Computed values

We ran HSE06 hybrid DFT on BPO$_3$F$_2$ (Cc) and found that its theoretical band gap is 9.00 eV.

We ran r²SCAN, of the electrons alone, at long wavelengths on NaPF$_6$ (sodium hexafluorophosphate) (P6$_3$) and found that its birefringence is 0.006 and its refractive index is 1.293.